Q: What does HSE06 on r²SCAN+rVV10 geometries give for a freestanding (101)-oriented HfO2 thin film 4 cation layers thick, cut from the ferroelectric orthorhombic Pca2_1 phase (polarized along c, with OH⁻ and H⁺ bound to the positive and negative surfaces respectively, each at a coverage of 1 per 36 Å²) (remark: not checked against measurements)?
A: The surface energy (mean of both faces, relative to the crystal and free H2O at 0 K) is 1.2 J/m², the energy relative to the bulk monoclinic (P21/c) phase and free H2O at 0 K is 762.9 meV per cation, the energy of the crystal that it was cut from relative to the bulk monoclinic (P21/c) phase is 72.4 meV per cation and the energy change from the bare film (per pair of charges put on the faces, taking up H2O, negative if favorable) is -2.587 eV.

Q: What does LDA on r²SCAN+rVV10 geometries give for a free-standing (0001) film of 8 cation layers cut from layered hexagonal (P63/mmc) AlN (indexed on a 3.3 × 3.3 × 4.1 Å cell, bare) (remark: not checked against measurements)?
A: The surface energy (mean of both faces) is 1.1 J/m², the energy relative to the bulk wurtzite (P63mc) phase is 340.6 meV per cation, the energy of the crystal that it was cut from relative to the bulk wurtzite (P63mc) phase is 177.8 meV per cation and the magnitude of the difference between its faces' vacuum levels is 0.00 eV.